Within ωB97X-D3(BJ), the exchange reaction HfH₂Cl₂(g) + SiH₄(g) → HfH₃Cl(g) + SiH₃Cl(g) is found to have an internuclear separation of the reacting Hf–Cl bond in the first reactant of 2.32 Å, a Hf–Cl Mayer bond order in the first reactant (reacting bond) of 1.15, an atomic charge of Hf in the first reactant from Hirshfeld population analysis of 0.69 e, a Si–H bond length (reacting bond, second reactant) of 1.48 Å, a MBO of the reacting Si–H bond in reactant 2 of 0.96 and a Hirshfeld charge of the silicon atom in the second reactant of 0.29 e. Within HSE06, interstitial platinum diffusion in wurtzite ZnO in P6₃mc (path: the lowest for long-range travel within one plane, charge +1) (remark: a rival form or path lies close; the supercell may bias an open shell's anisotropy; not checked against measurements) is found to have a lowest eigenvalue of the saddle-point elastic dipole tensor relative to the orientation-averaged ground state (positive for lattice expansion) of -3.7 eV, an intermediate principal value of the saddle-point elastic dipole tensor relative to the orientation-averaged ground state (positive = expansive) of -1.4 eV and a largest principal value of the saddle-point elastic dipole tensor relative to the orientationally averaged ground-state dipole tensor (positive for lattice expansion) of 1.6 eV. ferromagnetic Ni(100) with one Ni atom at a depth of 1.7 Å replaced by H (including vacancy formation, with H sitting at the side of the vacancy) was studied in BEEF-vdW on rescaled rev-vdW-DF2 geometries (remark: the same calculation in rev-vdW-DF2 missed its lab check on pure metals), where its substitution energy of H for Ni, H from gaseous ½ H₂, Ni returned to ferromagnetic solid Ni equals 0.89 eV and its energy change on moving the impurity to this site from an equivalent site 5.2 Å below the surface equals -0.59 eV. Within HSE06-D3(BJ)//r2SCAN+rVV10 with a ωB97M-V cluster correction, the etch step (*Ge)SiH3 + HCl(g) → *GeH + SiH3Cl(g) (HCl breaking the last Si-Ge back bond) on (111) surface of germanium with every outermost atom terminated by a single hydrogen atom (in-plane cell area of 1.25 nm²) (remark: r2SCAN+rVV10 missed its lab check on barriers) is found to have a ΔE‡ relative to the adsorbed reactants of 1.56 eV, an energy of the transition state with respect to the infinitely separated reactants of 1.38 eV, a backward barrier from the surface-bound products of 2.09 eV and a maximum energy increase from any state to any later state along the reaction path, counting desorption of 1.56 eV. nickel substituting for copper at the coincidence interface between Al-terminated θ-CuAl₂(001) and Ta-terminated WC-type TaN(0001) (solute coverage 1 atom per 1.08 nm², 3:15 coincidence cell, 15° rotation, TaN strained 0.1% and -3.7%) was studied in r2SCAN (remark: not checked against measurements; an idealized interface, with no sites tried inside the TaN; the host has moments that may be an artifact; the conductor would break within itself first; the fracture surfaces are metastable), where its EFS^seg, bulk CuAl₂ substitutional site to CuAl₂ fracture surface (negative if bound) equals -0.07 eV. Within rev-vdW-DF2, the reaction Ni(CH2CHCH2)(Cp)* → Ni(Cp)* + CH2CHCH2* on Ni/Si-terminated NiSi(010) (axes b < a < c) (remark: this method puts whole depositions too far uphill) is found to have a ΔE of reaction with adsorbates at infinite separation of -1.55 eV. Within r2SCAN+rVV10, one N2 molecule in amorphous MgSiO3 (at one cell's bottleneck, centred 1.95 Å from the nearest atom of the undisturbed glass, closest contact N to O 2.28 Å, at the transition state) (remark: a learned potential made the glass; bonds of the glass change; a lower path may be missing) is found to have a total Bader charge of the molecule of -0.14 e, a bond length of the molecule of 1.115 Å, a maximum displacement d_max of any glass atom of 0.84 Å and a glass strain energy of 1.30 eV. The band of the symmetric C-H stretch of CH2 bonded to C and Ru (one mode per cell) at the reacting site after the step Pt(MeCp)Me3 → C9H15Pt* + H* (Pt(MeCp)Me3 dissociates at a C-H bond of the ring's methyl) on adsorbate-free Ru(0001) (simulation cell of 1.0 nm²) was studied in rev-vdW-DF2 (remark: the product may have lower forms), where its average length of the bonds undergoing the stretching vibration equals 1.099 Å.